Calculated properties

(001)-oriented polar orthorhombic Hf0.5Zr0.5O2 (space group Pca2_1) between short-circuited titanium-terminated TiN(111) electrodes, 8 cation planes thick, ordered alloy, rock-salt TiN strained to fit the film, abrupt single-domain model, polarization counted from cubic fluorite, with 1 O removed for each outermost cation at its top interface, polarized toward the top interface; PBEsol on r2SCAN+rVV10 geometries (remark: not checked against measurements; an energy is sensitive to spin; the reference film became distorted at an interface; includes any change in the interface's reconstruction); energy relative to the stoichiometric interface (O2 reference at 0 K, uncorrected): 5.38 eV per O removed